{"formula": "tetragonal Lu₂CoGa₈", "sg": "P4/mmm, no. 123", "case": "r2SCAN-relaxed structure", "xc": "hybrid DFT (HSE06)", "areal ballistic conductance for transport normal to the (001) plane [×10¹⁵ S/m²]": 0.351, "areal ballistic conductance for transport normal to the (100) plane [×10¹⁵ S/m²]": 0.600, "areal ballistic conductance for transport normal to the (110) plane [×10¹⁵ S/m²]": 0.626, "areal ballistic conductance for transport normal to the (101) plane [×10¹⁵ S/m²]": 0.579, "areal ballistic conductance for transport normal to the (111) plane [×10¹⁵ S/m²]": 0.611}
{"formula": "tetragonal YB₄", "sg": "P4/mbm, no. 127", "case": "r2SCAN-relaxed structure", "xc": "DFT (r2SCAN)", "areal ballistic conductance for transport normal to the (001) plane [×10¹⁵ S/m²]": 0.329, "areal ballistic conductance for transport normal to the (100) plane [×10¹⁵ S/m²]": 0.206, "areal ballistic conductance for transport normal to the (110) plane [×10¹⁵ S/m²]": 0.200, "areal ballistic conductance for transport normal to the (101) plane [×10¹⁵ S/m²]": 0.298, "areal ballistic conductance for transport normal to the (111) plane [×10¹⁵ S/m²]": 0.279}
{"formula": "hexagonal LaIr₃B₂", "sg": "P6/mmm, no. 191", "case": "r2SCAN-relaxed structure", "xc": "DFT (r2SCAN)", "areal ballistic conductance for transport normal to the (0001) plane [×10¹⁵ S/m²]": 0.555, "areal ballistic conductance for transport normal to the (10-10) plane [×10¹⁵ S/m²]": 0.351, "areal ballistic conductance for transport normal to the (11-20) plane [×10¹⁵ S/m²]": 0.351, "areal ballistic conductance for transport normal to the (10-11) plane [×10¹⁵ S/m²]": 0.513}
{"formula": "orthorhombic La₄Al₅Br₂", "sg": "Cmmm, no. 65", "case": "r²SCAN geometry, c < a < b setting", "xc": "DFT (r2SCAN)", "areal ballistic conductance for transport normal to the (111) plane [×10¹⁵ S/m²]": 0.188}
{"formula": "orthorhombic Ni₂Si", "sg": "Pnma, no. 62", "xc": "DFT (r2SCAN)", "remark": "not checked against measurements", "areal ballistic conductance for transport normal to the (111) plane [×10¹⁵ S/m²]": 0.664, "mean ballistic G/A, averaged over all planes [×10¹⁵ S/m²]": 0.654}
{"formula": "orthorhombic Zr₂Ga₃", "sg": "Fdd2, no. 43", "case": "r²SCAN geometry, c < a < b setting", "xc": "hybrid DFT (HSE06)", "areal ballistic conductance for transport normal to the (111) plane [×10¹⁵ S/m²]": 0.428}
{"formula": "Zr2Sb", "sg": "I4/mmm", "case": "r2SCAN structure", "xc": "LAK", "areal ballistic conductance for transport normal to the (001) plane [×10¹⁵ S/m²]": 0.257, "areal ballistic conductance for transport normal to the (100) plane [×10¹⁵ S/m²]": 0.506, "areal ballistic conductance for transport normal to the (110) plane [×10¹⁵ S/m²]": 0.452, "areal ballistic conductance for transport normal to the (101) plane [×10¹⁵ S/m²]": 0.497, "areal ballistic conductance for transport normal to the (111) plane [×10¹⁵ S/m²]": 0.449}
{"formula": "MgZn2-type ScRu₂", "xc": "RPBE", "remark": "not checked against measurements", "areal ballistic conductance for transport normal to the (0001) plane [×10¹⁵ S/m²]": 0.930, "areal ballistic conductance for transport normal to the (10-10) plane [×10¹⁵ S/m²]": 0.573, "areal ballistic conductance for transport normal to the (11-20) plane [×10¹⁵ S/m²]": 0.594, "areal ballistic conductance for transport normal to the (10-11) plane [×10¹⁵ S/m²]": 0.703, "mean ballistic G/A, averaged over all planes [×10¹⁵ S/m²]": 0.736}